When a full inhibitor layer of chlorotrimethylsilane (bound by SiMe3Cl + H* → SiC3H9* + HCl) on methyl-functionalized amorphous SiO2 (model of SiOCH) with 2.8 Si-CH3/nm² and 1.4 OH/nm² (1.45 nm² supercell, coverage of 0.7 molecules/nm²) is calculated with r2SCAN+rVV10 (remark: another form might fill its gaps; one patch of a glass that a learned potential made; the slab may have a lower form; this layer may not form), the highest occupied level of the slab relative to vacuum is -7.04 eV and the LUMO energy of the slab relative to the vacuum level is -1.19 eV.
When the etch step (*N)2SiF2 + HF(g) + NH3(g) → (*N)SiF3 + *NH + NH3(g) (HF breaking the Si-N back bond, with NH3 as the proton's relay; once the site has reacted with 1 HF) on amorphous Si3N4 with F and NH surface densities of 4.3 and 4.3 nm⁻², respectively (central Si with r(Si–F) = 1.58, 1.58 Å and r(Si–N) = 1.72, 1.74 Å before reaction, scissile bond 1.72 Å, A_cell = 1.16 nm²) is calculated with r2SCAN+rVV10 (remark: its edge-sharing tetrahedra may be unusually reactive; one patch of a glass that a learned potential made; one site of one small amorphous model; the surface is metastable, as it has a lower form), the highest occupied eigenvalue of the reacted slab, referenced to the vacuum level, with no gas-phase products present is -6.07 eV, the bottom of the slab's unoccupied states relative to vacuum at the end of the step, with any evolved gas removed is -1.87 eV and the change in supercell dipole along the outward surface normal, from the pre-reaction surface to the post-reaction surface free of gaseous products is 0.13 e Å.
When the etch step (*Si)(*SiH)2SiH + HF(g) → (*Si)(*SiH)2SiF + H2(g) (HF replacing H) on H-covered Si(110) with one adatom bound to each topmost Si (1.25 nm² supercell) is calculated with r2SCAN+rVV10 (remark: its k-points omit Γ, so the gap may be too wide), the highest occupied orbital energy of the initial slab on the absolute vacuum scale is -5.31 eV, the pre-reaction lowest unoccupied energy level of the slab with respect to vacuum is -3.23 eV and the highest occupied eigenvalue of the reacted slab, referenced to the vacuum level, with no gas-phase products present is -5.45 eV.
When a full inhibitor layer of butyltrihydroxysilane (bound by Si(nBu)(OH)3 + OH* → SiC4H11O3* + H2O) on amorphous HfO2 surface bearing 6.7 OH groups per nm² (1.19 nm² supercell, coverage of 4.2 molecules/nm²) is calculated with r2SCAN+rVV10 (remark: one patch of a glass that a learned potential made; sensitive to the site; some protons have moved), the highest occupied level of the slab relative to vacuum is -6.14 eV and the LUMO energy of the slab relative to the vacuum level is -1.73 eV.